Simulation summary

PBEsol on r²SCAN+rVV10 geometries run on t-HfO2 (110) slab in vacuum (P42/nmc, 6 cation layers), Miller indices referred to a 3.6 × 3.6 × 5.2 Å cell, NH substituted for O, 2 per 26 Å² surface cell on each side (remark: not checked against measurements; it may have no barrier to the lower form; sensitive to the arrangement of H; only metastable) finished: magnitude of the difference between its faces' vacuum levels = 0.00 eV
HSE06 on r²SCAN+rVV10 geometries run on slab model of the monoclinic Hf0.5Zr0.5O2 (010) surface (P21/c, free-standing, 6 cation layers), alternating Hf and Zr planes, 1 HCl adsorbed per 27 Å² cell on each surface (remark: not checked against measurements; sensitive to the arrangement of H) finished: magnitude of the difference between its faces' vacuum levels = 0.05 eV, change in ionisation energy from the bare film (from the bulk band edge, mean of both faces) = 0.17 eV